compound; symmetry; case; functional; remark; result
silicon substituting for aluminum at the 180-degree domain wall on (21-30) in wurtzite AlN; -; array of kinks spaced 2.5 cells apart on an IDB*, wall moves as the kinks move, defect of charge +1, wall area 123 Å²/defect; r2SCAN on r2SCAN+rVV10 geometries; "not checked against measurements; uncorrected for its images' field, which can attract the wall"; "migration barrier for the domain-wall step through the defect, easier direction 1.707 eV; ΔE‡ of the domain-wall step through the defect, harder direction 1.707 eV; overall energy barrier for the domain wall to pass the defect, easier direction 1.707 eV; maximum cumulative energy rise as the domain wall passes the defect, harder direction 1.768 eV"
amorphous Si3N4 with 4.3 NH2 and 4.3 NH per nm²; -; "reaction N-H* + HfCl4 → N-HfCl3* + HCl at a full inhibitor layer of butanoic acid (bound by nPrCOOH + NH2* → C4H7O2* + NH3; 4.3 per nm²), 1.16 nm² cell, gas at 10 Pa"; transition-state theory on optB88-vdW//r2SCAN+rVV10; "not checked against measurements; from a constrained structure, not a true saddle; its edge-sharing tetrahedra may be unusually reactive; one patch of a glass that a learned potential made; the slab has a lower form; the true top may be higher; with estimated vibrations"; "base-10 logarithm of the per-site net rate in s⁻¹ at 150 °C, assuming no competing reactions -4.7; base-10 logarithm of the per-site net rate in s⁻¹ at 250 °C, assuming no competing reactions -4.1; base-10 logarithm of the per-site net rate in s⁻¹ at 350 °C, assuming no competing reactions -3.7"
bare TiN(100) slab; -; "bis(ethylbenzene)molybdenum adsorbed on a full inhibitor layer of bis(dimethylamino)dimethylsilane (bound by SiMe2(NMe2)2 → SiC4H12N* + C2H6N*; 1.1 per nm²), A = 1.78 nm² per cell"; r2SCAN+rVV10; -; "minimum interatomic distance between H of the adsorbed molecule and Ti of the substrate surface 3.08 Å; z-position of the precursor Mo relative to the top heavy atom of the undisturbed layer 2.9 Å; net Bader charge of the adsorbed molecule -0.01 e"
β-Ga2O3; C2/m; O-site F neighboring a Ga-site vacancy, charge 0, spin 1, on the Ga site with 4 O at a mean 1.84 Å and the O site with 3 Ga at a mean 1.91 Å, about C1 symmetry, nucleus: O with 3 Ga at 1.87 to 2.01 Å, 3.18 Å from the atom with the most spin; PBEsol on HSE06 geometries; -; "isotropic ¹⁷O HFCC -16.3 MHz; ¹⁷O axial hyperfine parameter b with A∥ = a + 2b -35.2 MHz; N↑ − N↓ in the atom's Voronoi cell 0.452 electrons"
hydrogenated amorphous silicon, with 10% H (modelled as H12Si108); -; one CO2 molecule, at one cell's lowest site, centred 2.16 Å from the nearest atom of the undisturbed glass, closest contact C to H 2.29 Å; PBE0-D3(BJ) on r2SCAN+rVV10 geometries; "not checked against measurements; a learned potential made the glass; for the intact gas, which may also react with the glass"; incorporation energy E_inc (free-gas reference, negative means bound) -0.16 eV
gaseous GaMe(vinyl); -; name: methyl(vinyl)gallium; ωB97M-V//ωB97X-D3(BJ); not checked against measurements; "first vertical ionization energy 7.08 eV; AIE 5.94 eV; E(neutral) − E(anion) with both at the neutral equilibrium geometry 0.62 eV; adiabatic electron affinity E_ea 1.15 eV; anion vertical detachment energy 1.47 eV"
a-In2O3; -; O atom (bonded to 3 In at 2.03 to 2.18 Å), defect-free quenched configuration #2; r2SCAN with semicore states; "such values missed their lab check; a learned potential made the glass"; ¹⁷O quadrupolar coupling constant C_Q 6.01 MHz
Ti-doped monoclinic HfO2 (P21/c) with 6.25% of cation sites substituted; -; coherent with the (111) plane of the polar phase at +3% biaxial strain, in its own most stable orientation, one SQS supercell (Hf30Ti2O64); r2SCAN+rVV10; not checked against measurements; "shortest pseudocubic lattice parameter 4.940 Å; middle pseudocubic lattice parameter 5.115 Å; longest edge of the pseudocubic cell 5.300 Å"
H_i in the interfacial region of Si4O5N2 on Si(001); -; 1.9 Å into the amorphous Si4O5N2 from interface 2, bonded to 1 N at charge +1, bonded to 1 Si at charge -1, Fermi level at the VBM of Si, against H2 molecules; r2SCAN meta-GGA; "one site in one model; not checked against measurements"; "defect formation energy E_f for q = +1 0.05 eV; defect formation energy E_f for q = 0 1.12 eV"
Al1 Ti1; P4/mmm; free-standing 0.7 nm thick (110) film, indices of the four-atom cell, 5 atomic layers, both faces Al-terminated, 300 K, current along [1-10]; PBEsol on rescaled r2SCAN geometries; "not checked against measurements; functionals differ widely on its moments"; "ballistic conductance per unit width at E − E_F = -0.2 eV 6.79 G₀/nm; ballistic conductance per unit width at E − E_F = -0.1 eV 7.25 G₀/nm; ballistic conductance per unit width at E − E_F = +0.1 eV 9.40 G₀/nm; ballistic conductance per unit width at E − E_F = +0.2 eV 10.0 G₀/nm"
CH3CH2CH3* → CH3CH2CH2* + H* on Mo(111); -; -; harmonic transition-state theory on optB88-vdW//rev-vdW-DF2; the same calculation in rev-vdW-DF2 missed its lab check on barriers; "base-10 logarithm of the forward reaction rate constant in s⁻¹ at 200 °C 7.0; base-10 logarithm of the forward reaction rate constant in s⁻¹ at 300 °C 8.0; base-10 logarithm of the forward reaction rate constant in s⁻¹ at 400 °C 8.6; log10 of the site-normalized backward rate constant in s⁻¹ at unit coverages, 300 °C 4.7; log10 of the reaction probability per incident gas molecule at 300 °C -3.8"
perovskite SrTiO3 with 1 La for Sr and 1 Al for Ti in 4 formula units; -; lowest arrangement found, (110) film at +2% biaxial strain, space group P1, pseudocubic axes a ≤ b, single domain at 0 K and fixed strain; DFT (PBEsol); "the same calculation in r2SCAN+rVV10 missed its lab check; functionals disagree on how polar it is; for one orientation of the dopants; seems to include a switch that may be irreversible; the cell is polar, so this may be a frozen ferroelectric's response; r2SCAN+rVV10 missed a lab check of how strain shifts anatase's soft mode; omits the quantum motion that keeps real SrTiO3 non-polar"; "field-induced polarization perpendicular to the film at 1 MV/cm, for the softer field polarity 17.44 μC/cm2; out-of-plane W_st at 1 MV/cm (softer field polarity) 4.52 J/cm³"